When NaFeH3 [P6_3/mmc, hexagonal] is calculated with PET-OMat-S (machine-learned potential), the lowest zone-centre optic mode frequency (negative when imaginary) is 50.59 cm-1.
We ran BEEF-vdW on a neutral missing Ta atom (V_Ta) in Ti4TaGe3 [I4/mcm, tetragonal] (32-atom supercell) and found that its density of states within about 0.4 eV of the Fermi energy is 0.912 states/eV per atom.
When a neutral Ca vacancy in CaLaCuTe3 [Cmcm] (36-atom cell, from the pure elements) is calculated with AM05 (remark: doubtful: it includes the strain energy of another functional's geometry), the defect formation enthalpy ΔHf is 4.31 eV.
When Ag-site Cd (Cd_Ag) (next to 8 Ag and 4 Au) in Au2Ag3 [I4/mmm, tetragonal] (1/15 substitution) is calculated with DFT (r2SCAN), the lattice parameter a is 2.908 Å, the unit-cell parameter c is 20.62 Å, the mean dopant-site bond length (CN = 12) is 2.921 Å and the relative change in volume per atom is 0.596 %.
We ran DD-r2SCANH on ordered PbZr0.5Ti0.5O3 [R3m, rhombohedral] and found that its calculated width of the largest electronic gap close to EF is 4.233 eV and its calculated energy gap between occupied and unoccupied states is 4.233 eV.
We ran MACE-MPA-0 (machine-learned potential) on the (100) facet of La3AuAg3 [Imm2, orthorhombic] (film 5.6 angstroms in thickness) and found that its surface energy γ is 0.78 J m⁻².
When Bi-site Ge (Ge_Bi) in Rb2LaBiSe4 [P2/m, monoclinic] (1/4 substitution) is calculated with r2SCAN+D3(BJ)-ATM, the cell spin magnetic moment is 1 μB and the largest atomic spin magnetic moment is 0.167 μB.
When Ba2Ag2S2Se [C2/m, monoclinic] is calculated with hybrid DFT (HSE06), the minimum interatomic distance is 2.542 Å.
We ran DFT (r2SCAN) on Ga-site Pb (Pb_Ga) (site 1 of 3) in Sr2PtPd3Ga4 [P-4m2, tetragonal] (1/16 substitution) and found that its lattice parameter a is 4.446 Å, its unit-cell parameter c is 10.22 Å, its mean dopant-site bond length (CN = 4) is 2.733 Å and its relative change in volume per atom is 1.508 %.
When the (010) facet of Ga3NPAs [Imm2, orthorhombic] (film 7.4 angstroms in thickness) is calculated with MS2, the electron affinity χ is 4.62 eV.
We ran DFT (r2SCAN) on MoIr2Rh4Ga [P4/mmm, tetragonal] and found that its density of states within about 0.4 eV of the Fermi energy is 0.640 states/eV per atom, its Hill shear modulus is 144.7 GPa, its polycrystalline Young's modulus (Hill) is 371.4 GPa, its elastic constant C11 is 517.4 GPa, its elastic constant C12 is 127.8 GPa and its elastic constant C13 is 207.2 GPa.
We ran rev-vdW-DF2 on La4SiGeBr4 [P2/m] and found that its atomic volume is 33.1 A^3/atom.